DFT results

compound, theory, remark, exchange rate per path for step descent at 25 °C [s⁻¹], exchange rate per path for step descent at 100 °C [s⁻¹], exchange rate per path for step descent at 250 °C [s⁻¹]
isolated Co(ads) at step B (triangular microfacet) of Cu(111), transition-state theory on r2SCAN+rVV10, "this method missed its lab check on barriers; the prefactor is assumed, and may be tenfold off", 6.6e+09, 2.1e+10, 7.8e+10